Computed values

hydroxylated (-111) surface of monoclinic HfO2 with 2.3 terminal and 2.3 bridging OH groups per nm², surface O atom (bonded to Hf, and to Hf of the adsorbate; accepting an H bond from O; level with the adsorbate-free surface's top heavy atom) beside the adsorbed product of the step O-Hf(NEtMe)3* + O3 → O-Hf(NEtMe)2(NMeCHMe-OOOH)* (earlier: Hf(NEtMe)4 binds at O-H and loses NEtMe as HNEtMe), 0.76 nm⁻² coverage
functional: r²SCAN+rVV10
remark: the product may have lower forms
O–Hf bond length: 2.06 Å
O–Hf(ads) bond length: 1.90 Å
d(H···A) of the H-bond accepted from O: 1.93 Å